{"formula": "pristine Ir(111)", "case": "surface Ir atom (bonded to 9 Ir, and to C of the adsorbate; 0.1 Å above the adsorbate-free surface's top heavy atom) beside the adsorbed product of the step RuCp2 → Ru(C5H5)* + C5H5*, coverage 0.98 per nm²", "xc": "RPBE ΔSCF on r2SCAN+rVV10 geometries", "remark": "its lab check passed, but had no case like this; the product may have lower forms", "E_B(Ir 4f7/2) (E_F = 0, calibrated to one experimental line) [eV]": 60.54, "Ir 4f7/2 core-level shift with respect to the substrate line [eV]": -0.27}